DFT results

formula, symmetry, method, result
monoclinic SrLi2GeS2Se2, "C2, #5", GGA-PBEsol, mean nearest-neighbour (NN) distance of lithium for a coordination number of 4 2.503 angstrom
monoclinic NaLi2AgSr2S4, "Cm, #8", r²SCAN, mean nearest-neighbour (NN) distance of lithium for a coordination number of 4 2.630 angstrom; mean nearest-neighbour (NN) distance of silver for a coordination number of 4 2.610 angstrom
monoclinic Li3H3I2ClBr3, "Cm, #8", GGA-PBEsol, mean nearest-neighbour (NN) distance of lithium for a coordination number of 4 2.572 angstrom
monoclinic Li2HgSiSe3Te, "Cm, #8", r²SCAN, mean nearest-neighbour (NN) distance of lithium for a coordination number of 4 2.581 angstrom
Na3Li2InO4, C2, r²SCAN, mean nearest-neighbour (NN) distance of lithium for a coordination number of 4 2.178 angstrom; mean nearest-neighbour (NN) distance of sodium for a coordination number of 4 2.249 angstrom
wurtz-kesterite Li2ZnGeSe4, -, GGA-PBEsol, mean nearest-neighbour (NN) distance of lithium for a coordination number of 4 2.531 angstrom